Computed values

compound & system & functional & remark & result \\
\hline
CH$_{4}$ on a hydroxylated hexagonal La$_{2}$O$_{3}$(0001) slab with 10.0 surface OH per nm² & 0.83 intact molecules per nm² & rev-vdW-DF2//r2SCAN+rVV10 & not checked against measurements; one of several forms of this termination; the surface is metastable, as it has a lower form & E$_{ads}$ (negative for stable adsorption) -0.17 eV \\
reaction Rh(C2H4)2(Cp)* → Rh(cyclo[CCHCHCHCH])(C2H4)2* + H* on Si-terminated MnP-type RhSi(011) (axes b < a < c) & - & optB88-vdW//rev-vdW-DF2 & the same calculation in rev-vdW-DF2 missed its lab check & energy barrier for the surface reaction from the adsorbed initial state 0.71 eV; E$_{a}$,app (from the gas-phase reactant) -0.36 eV \\
bare TiN(100) surface & reaction [C2H5O]* + Ru(EtCp)2 → EtCp* + [C2H5O]Ru(EtCp) (Ru(EtCp)2 = bis(ethylcyclopentadienyl)ruthenium) at a full inhibitor layer of ethanol (bound by EtOH → C2H5O* + ½ H2; 6.7 per nm²), supercell area 1.78 nm², p$_{gas}$ = 10 Pa & transition-state theory on optB88-vdW//r2SCAN+rVV10 & not checked against measurements; from a constrained structure, not a true saddle; the final products' energy is unknown; with estimated vibrations & common logarithm of the net per-site reaction rate in s⁻¹ at 150 °C, competition from other reactions ignored -95.8; common logarithm of the net per-site reaction rate in s⁻¹ at 250 °C, competition from other reactions ignored -77.8; common logarithm of the net per-site reaction rate in s⁻¹ at 350 °C, competition from other reactions ignored -65.5 \\
SiO$_{2}$ in the amorphous state & one CH4 molecule, energetically preferred site in one glass model, centered 3.01 Å from the nearest atom of the unperturbed network, closest approach H–O at 2.68 Å & r2SCAN+rVV10 & not checked against measurements; a learned potential made the glass & dissolution energy (referenced to the free gas, negative if favorable) -0.29 eV; zero-point energy correction to the solution energy 0.05 eV \\